Compound	Symmetry	System	Functional	Remark	Result	experiment
BIn₅N₆	P31m	point defect Sn_In (site 2 of 2), 1 in 15	DFT-LDA	-	lattice parameter a 5.800 angstrom; c 5.396 angstrom; mean distance between the dopant and its 4 nearest neighbours 2.156 angstrom; relative change in mean atomic volume 0.483 %	-
(110)-oriented Ge₂HfSi₂Ti surface	F222	4.4 Å film	r²SCAN	-	electronic density of states near the Fermi level (within about 0.2 eV) 0.531 states/eV per atom	-
In5AlP3As3	P3m1	Hg substituting for In (site 1 of 5), 1 in 15	r²SCAN	-	computed largest energy gap near the Fermi level 0.743 eV; computed ε(lowest unoccupied) − ε(highest occupied) 0.000 eV	-
rhombohedral S₂W	-	free-standing 2D crystal, 4 layers	PET-MAD-S 1.6+D3(BJ) (machine-learned potential)	-	cleavage energy 0.55 J/m^2	-
MnP-type NiSi	Pnma	(100) surface, 10.2 Å film	GGA-PBEsol	-	workfunction 4.88 eV	NiSi (Pnma): work function = 4.7 eV
BrCl₅Pb₃	-	free-standing 2D crystal	HSE	-	computed E_gap 3.98 eV	-
GaIn₂O₆Sc	R3	-	GGA-PBEsol	-	effective mass of electrons 0.28 m_0	-
S₁₀Sn₄Ta	P3̄m1	neutral point defect V_Sn (site 2 of 2), 45-atom cell, from the pure elements	MACE-MPA-0 (machine-learned potential)	doubtful: it includes the strain energy of another functional's geometry	E_form 5.86 eV	-
N₅Nb₂Ti₃	C2/m	point defect C_N (site 3 of 3), 1 in 15	r²SCAN	-	electronic density of states near the Fermi level (within about 0.4 eV) 0.400 states/eV per atom	-
In	Im-3m	(110) surface, 10.5 Å film	GGA-PBEsol	-	mean nearest-neighbour distance 3.175 angstrom; height difference between the highest and lowest nuclei in the film 7.763 angstrom; smallest interatomic separation 3.151 angstrom	-
AuSi₃Sr	I4mm	neutral point defect Nᵢ, under +0.75% of biaxial strain in the (001) plane (on the ordered crystal's own axes), 25-atom cell	DFT-LDA	-	electronic density of states near the Fermi level (within about 0.4 eV) 0.278 states/eV per atom	-
Cd₄Mg₃S₈Zn	Pm	-	HSE	doubtful: it includes the strain energy of another functional's geometry	excess enthalpy over a mechanical mixture of Pm Mg₃Zn₅S₈ and Pm Mg₃Cd₅S₈ 7.241 meV/atom	-
BaBiCa₂N	P4/mmm	-	PBE+D4	-	volume 27.7 Å^3/atom	-
VCrCl6	R3	sheet, 1 layer	rev-vdW-DF2	-	cleavage energy 0.22 J/m^2	-
Bi₂SbScTe₆	-	free-standing 2D crystal	HSEsol	doubtful	ionization energy 5.32 eV	-
CuPt-ordered GaAlAs2	R3m	(11-20) surface, 4.0 Å film	r²SCAN+rVV10	doubtful: it includes the strain energy of another functional's geometry	specific surface energy 0.74 J/m^2	-